Calculated properties

cubic B1 N1 in F-43m, No. 216, S at the N position, charge state +1, free-carrier scattering neglected / r2SCAN + T-matrix and Boltzmann transport (remark: this method missed its lab check on dopants that give free carriers; the defect's scattering is probably a little low) / κ_ph (T = 300 K, n_def = 1 × 10¹⁷ cm⁻³) 814 W/(m·K) / κ_ph (T = 300 K, n_def = 1 × 10¹⁸ cm⁻³) 805 W/(m·K) / 300 K lattice thermal conductivity at a defect density of 1E19 cm-3 743 W/(m·K) / phonon thermal conductivity at 300 K and a defect density of 1 × 10²⁰ cm⁻³ 516 W/(m·K) / lattice thermal conductivity (LTC) with 1 × 10^21 defects/cm^3 at T = 300 K 248 W/(m·K)
cubic AlP, H at the P position, charge state 0, off-center H resembling a vacancy-interstitial pair, defect density 1e20 cm⁻³ / r2SCAN + T-matrix and Boltzmann transport (remark: this method missed its lab check) / LTC at 300 K with a 20 nm boundary MFP 9.91 W/(m·K) / LTC at 300 K with a 100 nm boundary MFP 17.5 W/(m·K) / LTC at 300 K with a 1000 nm boundary MFP 26.0 W/(m·K)
Al1 As1, P at the Al position, neutral charge state / PBEsol (partly with r2SCAN force constants) + T-matrix and Boltzmann transport (remark: the same calculation in r2SCAN missed its lab check; from a small supercell, whose images affect the defect strongly; the force constants are rough) / κ_ph (T = 300 K, n_def = 1 × 10¹⁷ cm⁻³) 70.0 W/(m·K) / κ_ph (T = 300 K, n_def = 1 × 10¹⁸ cm⁻³) 66.1 W/(m·K) / 300 K lattice thermal conductivity at a defect density of 1E19 cm-3 50.0 W/(m·K) / phonon thermal conductivity at 300 K and a defect density of 1 × 10²⁰ cm⁻³ 23.6 W/(m·K) / lattice thermal conductivity (LTC) with 1 × 10^21 defects/cm^3 at T = 300 K 7.07 W/(m·K)
Mg1 O1, Co at the Mg position, 1E20 defects/cc, defect charge +1, free-carrier scattering off / PBEsol (partly with r2SCAN force constants) + T-matrix and Boltzmann transport (remark: the same calculation in r2SCAN missed its lab check on dopants that give free carriers) / κ_L (300 K, defect mass perturbation only) 46.8 W/(m·K)